Q: What does PET-OMat-S (machine-learned potential) give for a (101̄1)-oriented elemental silicon-XII surface (film thickness: 10.5 Å, termination: H)?
A: The γ (relative to bulk and molecular H₂) is 0.045 J m⁻².

Q: What does DFT (PBE) give for a (112̄0)-oriented SnGe surface (R3̄m, #166) (film thickness: 8.8 Å, termination: H)?
A: The γ (relative to bulk and molecular H₂) is 0.275 J m⁻².

Task: estimate the r2SCAN meta-GGA result for the (101̄0) face of tin monocarbide (SnC) (P6₃mc, #186) (film thickness: 12.3 Å, termination: H) (remark: doubtful: it includes the strain energy of another functional's geometry).
Answer: γ (relative to bulk and molecular H₂) -0.122 J m⁻²

Q: What does MACE-MPA-0 (machine-learned potential) give for the (100) surface of SiGe5 (I-4m2) (4.0 Å film, hydrogen-capped)?
A: The γ (relative to bulk and molecular H₂) is 0.227 J m⁻².

Q: What does DFT (PBEsol) give for a (101̄0)-oriented 4H-germanium surface (film thickness: 3.5 Å, termination: H)?
A: The γ (relative to bulk and molecular H₂) is 0.267 J m⁻².

Q: What does rSCAN give for a (101̄0)-oriented 2H-carborundum surface (P6₃mc, #186) (film thickness: 13.4 Å, termination: H) (remark: doubtful: it includes the strain energy of another functional's geometry)?
A: The γ (relative to bulk and molecular H₂) is -0.038 J m⁻².

Q: What does DFT (PBE) give for a (110)-oriented SnSiGe₂ surface (I4̄2d, #122) (film thickness: 4.2 Å, termination: H)?
A: The γ (relative to bulk and molecular H₂) is 0.312 J m⁻².

Q: What does PET-OMAD-S (machine-learned potential) give for the (110) surface of C (Fd-3m) (8.8 Å film, hydrogen-capped)?
A: The γ (relative to bulk and molecular H₂) is -0.858 J m⁻².

Q: What does DFT (PBEsol) give for a (001)-oriented SiSn surface (Pmma, #51) (film thickness: 6.0 Å, termination: H)?
A: The γ (relative to bulk and molecular H₂) is 0.815 J m⁻².

Q: What does r²SCAN+D3(BJ)-ATM give for a (101̄0)-oriented SnGe₃ surface (P3̄m1, #164) (film thickness: 14.4 Å, termination: H) (remark: doubtful: it includes the strain energy of another functional's geometry)?
A: The γ (relative to bulk and molecular H₂) is 0.352 J m⁻².

Q: What does PET-OMAD-S (machine-learned potential) give for a (100)-oriented SiGe surface (Pmma, #51) (film thickness: 4.0 Å, termination: H)?
A: The γ (relative to bulk and molecular H₂) is 0.216 J m⁻².

Task: estimate the PET-OMAD-S (machine-learned potential) result for a (0001)-oriented lonsdaleite-type elemental tin surface (film thickness: 7.6 Å, termination: H).
Answer: γ (relative to bulk and molecular H₂) 0.409 J m⁻²

Q: What does DFT (PBE) give for a (100)-oriented SnSi₂Ge₃ surface (I4̄m2, #119) (film thickness: 8.1 Å, termination: H) (remark: doubtful: it includes the strain energy of another functional's geometry)?
A: The γ (relative to bulk and molecular H₂) is 0.272 J m⁻².

Q: What does DFT (PBE) give for the (010) surface of SnSi2 (Imm2) (18.6 Å film, hydrogen-capped)?
A: The γ (relative to bulk and molecular H₂) is 0.293 J m⁻².